Calculations on the reaction Hf(C2H5)3* + F* + C2H6(g) → Hf(C2H5)4* + HF(g) at a top Hf atom (originally bonded to 6 F; already out on the surface, 6.3 Å from its lattice site) on HfO₂(1̄11) (monoclinic, fluorinated surface, 18.3 F/nm²) (in a rebuilt form of the surface, 1.31 nm² cell) with rev-vdW-DF2//r2SCAN+rVV10 (remark: not checked against measurements; includes a rearrangement of the surface; the surface has many rebuilt forms, and lower ones may exist; the surface is metastable, as it has a lower form) yield an energy change on ligand uptake of 3.06 eV.
With r2SCAN+rVV10, we obtain for the reaction Hf(NMe2)2* + F* + HNMe2(g) → Hf(NMe2)3* + HF(g) at a top Hf atom (originally bonded to 6 F) on amorphous HfF4 (1.39 nm² cell) (remark: not checked against measurements; a state may be metastable; one site of one small amorphous model) an energy change on ligand uptake of 1.06 eV.